At the r²SCAN level, interstitial P in Fe7Pt6 (R-3m) shows a single-atom phosphorus binding energy in the host of -0.75 eV, a V(host + one P atom) − V(host) of 20.6 Å^3 and a change in the cell's net magnetic moment due to a single phosphorus interstitial of -0.92 Bohr magnetons.